Calculations on an In atom (bonded to 5 O; 3.04 Å from the defect) at interstitial H (charge -1; as a hydroxyl; nearest metals Ga at 2.3 Å, In at 2.4 Å, Ga at 2.4 Å, Ga at 2.6 Å and In at 3.0 Å) in non-crystalline InGaZnO4 with DFT-r2SCAN (remark: not checked against measurements; a learned potential made the glass; metals trap two of the electrons, and in HSE06 such forms are almost never as stable as charge +1; includes a lasting rearrangement of the glass; without the cell's charged background, about 0.2 eV higher per unit of positive charge; with the core hole its sign may differ) yield an initial-state contribution to the In 1s binding energy shift from the average over In atoms in the defect-free film of 0.40 eV and a ΔE_B(In 1s, initial state) with respect to the same site in the defect-free cell of 0.24 eV.